First-principles data

At the r²SCAN level, AgGaP₂Se₆ (C2) shows a m_e* of 0.24 m_e.
At the MS-B86bl level, a Se-for-S substitution (site 1 of 3) in MoSTe (P3m1) (1 in 12) (remark: doubtful: it includes the strain energy of another functional's geometry) shows a substitutional energy of 0.09 eV.
According to r²SCAN+SOC, a neutral Mg monovacancy (next to 6 La, 6 Mg and 2 Sr) in SrMg₆La₅ (C2/m) (24-atom cell) has an average DOS within approximately ±0.4 eV of the Fermi level of 1.055 states/eV per atom.
According to HSE, NiCu₄(110) (I4/m) (11.9 Å film) (remark: doubtful: it includes the strain energy of another functional's geometry) has a surface formation energy of 1.60 J/m².
At the PET-MAD-S 1.6 (machine-learned potential) level, a neutral Ba monovacancy in BaSrBiF₂ (I4mm) (25-atom cell, from the pure elements) shows an E_form of 3.83 eV.
At the GGA-PBEsol level, IrCo₄Ni₂(112̄0) (R3m) (5.1 Å film) shows an electron work function of 4.71 eV.
According to vdW-DF-cx, Y₆ScInN₈ (P2/m) has a theoretical maximum gap around the Fermi energy of 0.470 eV and a theoretical highest occupied to lowest unoccupied eigenvalue gap of 0.470 eV.
According to MACE-MPA-0 (machine-learned potential), a Cl-for-S substitution (3-fold site) in V₃Ag₂SbS₆ (P31m) (1 in 18) has a substitutional energy of 0.19 eV.
At the r²SCAN level, CaRuRhAs₂(100) (I4̄m2) (6.1 Å film) shows an average DOS within approximately ±0.2 eV of the Fermi level of 0.408 states/eV per atom.
At the MACE-MPA-0 (machine-learned potential) level, La₂Pt₆Ga (C2/m) shows a cell volume per atom of 19.6 Å³/atom.
According to OFR2, Sn₄GeS₄Se (Cm) (remark: doubtful: the k-points may have missed a band edge, or a crossing of bands) has a theoretical highest occupied to lowest unoccupied eigenvalue gap of 0.090 eV.
According to HSE, a film, in (010) orientation, of Au₂Ag₆Sb (about 13 Å thick (on the ordered crystal's own axes)) has an electron work function of 4.03 eV.
At the HSE level, Au₈Ag(110) (I4/mmm) (18.3 Å film) shows an electron work function of 4.94 eV.
At the GGA-PBEsol level, the (100) surface of MoPd7 (I4/mmm) (9.7 Å film) shows a surface formation energy of 2.11 J/m².
According to mBEEF, TiV₂Mo(110) (F4̄3m) (8.6 Å film) has an average DOS within approximately ±0.2 eV of the Fermi level of 1.491 states/eV per atom.
According to r²SCAN, an In-for-Nb substitution in FeNbF₆ (Fm3̄m) (1 in 4) has a total magnetic moment per cell of 14 μ_B and a largest single-site spin moment (m_max) of 3.688 μ_B.
At the GGA-PBEsol level, YWN₃(010) (Pmc2₁) (17.7 Å film) shows an E_vac − E_CBM of 3.66 eV.
At the r²SCAN level, Ir₂Rh₃(010) (P2₁/m) (7.6 Å film) shows an average DOS within approximately ±0.2 eV of the Fermi level of 1.664 states/eV per atom.
According to optB88-vdW, a two-dimensional structure of TaWMoSe₆ (Cm) (2 layers) has an electron work function of 5.71 eV.
According to MACE-MPA-0 (machine-learned potential), Ga₂AlAsTe₃ (Cm) has a B_0 of 36 GPa.
At the r²SCAN+SOC level, a C-for-As substitution (site 2 of 2) in In₄PAs₂Sb (I4̄) (1 in 8) (remark: doubtful: it includes the strain energy of another functional's geometry) shows a substitutional energy of 3.58 eV.
According to LDA, Zr₂FeIn(110) (P4/mmm) (11.1 Å film) has an electron work function of 4.22 eV.
According to r²SCAN+D3(BJ)-ATM, a Zn-for-Al substitution in GaAl₂P₂Sb (I4̄m2) (1 in 10) (remark: doubtful) has a total magnetic moment per cell of 0.476 μ_B and a largest single-site spin moment (m_max) of 0.068 μ_B.
At the r²SCAN+D3(BJ) level, a neutral Mo monovacancy in TaMoS₄ (P6̄m2) (24-atom cell) shows an average displacement of first-nearest-neighbor atoms away from the defect site of 0.059 Å and a largest host-atom relaxation distance of 0.077 Å.